Simulation summary

r2SCAN meta-GGA run on Zr4N5 [C2/m] finished: shear modulus = 123 GPa, Young's modulus = 311 GPa
r2SCAN meta-GGA run on C15 Ir2Lu finished: shear modulus = 101 GPa, Young's modulus = 264 GPa
r2SCAN meta-GGA run on K2GeSi6O15 [Cc] finished: shear modulus = 42 GPa, Young's modulus = 99 GPa
r2SCAN+rVV10 run on Ta2Ca4O9 [P-3c1] finished: shear modulus = 58 GPa, Young's modulus = 151 GPa
r2SCAN+U run on Cu2CoSiO5 [C2/c] finished: shear modulus = 46 GPa, Young's modulus = 124 GPa
r2SCAN meta-GGA run on ordered Mg0.5Hg0.5Se [I-42d] finished: shear modulus = 15 GPa, Young's modulus = 42 GPa
r2SCAN meta-GGA run on Fe5Tc [P-3m1] finished: shear modulus = 76 GPa, Young's modulus = 202 GPa
r2SCAN+U+rVV10 run on ScTe2 [Pnma] finished: shear modulus = 16 GPa, Young's modulus = 42 GPa
r2SCAN meta-GGA run on Ce6NbO12 [R-3] finished: shear modulus = 62 GPa, Young's modulus = 164 GPa
r2SCAN meta-GGA run on Ca3Hf2O7 [Cmc21] finished: shear modulus = 79 GPa, Young's modulus = 201 GPa
r2SCAN meta-GGA run on cementite-type Pd3P finished: shear modulus = 36 GPa, Young's modulus = 101 GPa
r2SCAN meta-GGA run on HfCuCsTe3 [Cmcm] finished: shear modulus = 18 GPa, Young's modulus = 44 GPa